(111) face of silicon capped with hydrogen atoms, reaction Ga(CH3)3(g) + H* → Ga(CH3)2* + CH4(g) (exchange with a surface group; the two bonds swap partners) at a surface Si atom, 1.15 nm² surface cell by r2SCAN+rVV10 => TS distance between the Ga and Si atoms that become bonded 2.76 Å, TS distance between the C and H atoms that become bonded 1.62 Å, d(Ga–C) at the TS (bond cleaved) 2.15 Å, d(Si–H) at the TS (bond cleaved) 1.85 Å, lower bound on the imaginary frequency of the transition state 1098 1/cm